DFT results

## Pt₄Ac₃Ge₄ (space group #12)
GGA-PBEsol results
magnetic moment: 0.00 Bohr magnetons per atom

## LiNH₃Br (space group #11)
r2SCAN+rVV10 results
exfoliation energy (E_exf): 16.3 meV Å⁻²
IP of the freestanding monolayer: 5.41 eV
net magnetic moment per unit area of a freestanding monolayer: 0 μB per nm²
theoretical minimum vertical gap of the isolated monolayer minus its band gap: 0.00 eV
theoretical ΔEg (free-standing 1L − bulk): -0.16 eV

## BiTlOF₂ (space group #129)
HSE results
theoretical energy gap: 4.29 eV

## Rb₂CsAs (space group #225)
r2SCAN+rVV10 results
density: 4.17 g cm⁻³
energy above the convex hull of competing phases: -6 meV/atom
E_coh: 1.82 eV atom⁻¹